Simulation summary

BiF3 [Pm-3m] by PBEsol -> bulk modulus 69 GPa
MgZn2Se3 [P3m1] by PBE -> bulk modulus 52 GPa
CoGe [Pm-3m] by SevenNet-0 (machine-learned potential) -> bulk modulus 184 GPa
cubic CsSnI3 [Pm-3m] by PBE+SOC -> bulk modulus 15 GPa
CdMg10Tl [C2] by PET-MAD-S 1.6 (machine-learned potential) -> bulk modulus 40 GPa
C4MoNbTi2 [Cmm2] by MACE-MPA-0 (machine-learned potential) -> bulk modulus 307 GPa
Li2NbO6Ta [P4/m] by PBE -> bulk modulus 147 GPa
BiCu3P [Pmm2] by PET-MAD-S 1.6 (machine-learned potential) (remark: doubtful: it relaxed to a cell whose proportions differ from the given one's by over 8%) -> bulk modulus 73 GPa
Mg5SSe3Te [Imm2] by PET-OMat-S (machine-learned potential) -> bulk modulus 44 GPa
wurtzite AsIn by PET-MAD-S 1.6 (machine-learned potential) -> bulk modulus 56 GPa [lab value: AsIn (4-coordinated, F-43m): bulk modulus = 59.2 GPa]
rock-salt VC [Fm-3m] by PET-OMAD-S (machine-learned potential) -> bulk modulus 283 GPa
Co3CuTe4 [P2/m] by MACE-MPA-0 (machine-learned potential) -> bulk modulus 86 GPa